DFT results

With HSE06 hybrid DFT, we obtain for monoclinic Ba$_{2}$BiO$_{4}$ (C2) a calculated energy gap of 0.68 eV.
With HSE06 hybrid DFT, we obtain for trigonal CaHg(SO$_{4}$)$_{2}$ (P$\bar{3}$m1) a calculated energy gap of 4.18 eV.
With HSE06 hybrid DFT, we obtain for hexagonal K$_{3}$Mo$_{2}$O$_{6}$F$_{3}$ (P6$_{3}$/mmc) a calculated energy gap of 5.35 eV.
Calculations on rhombohedral Sc$_{2}$MgAu$_{4}$In (R$\bar{3}$m) with r2SCAN meta-GGA yield a calculated energy gap of 0.00 eV.